Simulation summary

Calculations on Ag1 Se2 Y1 (P-3m1, trigonal) with r²SCAN+D3(BJ)-ATM yield a m_e* of 0.59 m_0.
With DFT (PBEsol), we obtain for K2MgZnF6 (Fm-3m) a m_e* of 0.51 m_0.
With r2SCAN meta-GGA, we obtain for Ga4 Ge1 Sb2 Se1 (I-42m, tetragonal) a m_e* of 0.03 m_0.
With r2SCAN meta-GGA, we obtain for Cd1 Mg1 Te4 Zn2 (P3m1, trigonal) a m_e* of 0.13 m_0.
Calculations on Cd2 Na1 S1 Sc1 Se3 (Cm, monoclinic) with DFT (PBEsol) yield a m_e* of 0.29 m_0.
With DFT (PBEsol), we obtain for BaCu2HfS4 (I222) a m_e* of 0.52 m_0.
Calculations on Na2RuO2Cl4 (I4/mmm) with r²SCAN+D3(BJ) yield a m_e* of 2.31 m_0.
With SCAN+rVV10, we obtain for Au1 In2 Lu1 O6 (P-1, triclinic) a m_e* of 0.96 m_0.
With BEEF-vdW, we obtain for Al1 Ga1 In2 S4 (P1, triclinic) a m_e* of 0.50 m_0.
With r2SCAN meta-GGA, we obtain for I1 O6 Pt1 Rb1 (P312, trigonal) (remark: doubtful) a m_e* of 1.92 m_0.
With SOGGA11, we obtain for Br2 Cl1 Tl1 (P1, triclinic) (remark: doubtful) a m_e* of 0.66 m_0.
Calculations on Hg3 Se3 Te1 Zn1 (Pm, monoclinic) with HISS yield a m_e* of 0.05 m_0.
Calculations on Cd1 S1 Se3 Zn3 (Cm, monoclinic) with GLLB-SC yield a m_e* of 0.12 m_0.
With DFT (PBEsol), we obtain for Tl2PbBr2I2 (C2/m) a m_e* of 0.41 m_0.
Calculations on MgB2Se4 (I4/m) with DFT (PBEsol) yield a m_e* of 0.48 m_0.
Calculations on Ga1 Li1 S1 Se1 (I212121, orthorhombic) with HISS yield a m_e* of 0.30 m_0.
With r²SCAN+rVV10, we obtain for Al1 In1 Se4 (C2/m, monoclinic) a m_e* of 0.72 m_0.
With DFT-LDA, we obtain for Cd2 Mg2 S1 Se3 (P3m1, trigonal) a m_e* of 0.12 m_0.
With HSE06+D3(BJ), we obtain for AuAlSSe (Pm) a m_e* of 0.32 m_0.
Calculations on N2 O1 Sc1 Ta1 (Pmc21, orthorhombic) with AM05 yield a m_e* of 0.72 m_0.
With r2SCAN meta-GGA, we obtain for As2 Cs1 F8 Rb1 (C2, monoclinic) a m_e* of 1.44 m_0.
Calculations on As1 I1 Ra2 (R-3m, rhombohedral) with rev-vdW-DF2 (remark: doubtful) yield a m_e* of 0.45 m_0.
With DFT (PBEsol), we obtain for CsLi2SbBr6 (R-3) a m_e* of 0.71 m_0.
Calculations on Sn4SiS4Se6 (P3m1) with rVV10 (remark: doubtful: the gap is so narrow that the bands may be inverted) yield a m_e* of 0.50 m_0.